{"formula": "Si(111) with a full layer of H, one on each top Si atom", "case": "etch step (*Si)SiH(OH)2 + H2O(g) → *SiH + SiH(OH)3(g) (H2O breaking the last Si-Si back bond), 1.15 nm² slab cell", "xc": "RPBE//r²SCAN+rVV10", "remark": "not checked against measurements", "adsorption energy before reaction (negative if bound) [eV]": -0.13, "overall reaction energy, separated reactants to separated products [eV]": -1.04, "energy of reaction from the isolated reactants to the adsorbed products, without desorption [eV]": -0.93, "energy change on desorption of the gaseous product [eV]": -0.12}
{"formula": "formation of the H⁺ fragment ion from gaseous Rh(O)H⁺ by neutral loss of RhO", "xc": "ωB97M-V//ωB97X-D3(BJ)", "remark": "not checked against measurements", "dissociation energy (T = 0 K) [eV]": 6.79}